O3-lithium chromite, antiferromagnetic order between adjacent (0001) planes / PBE0 / theoretical Eg: 5.28 eV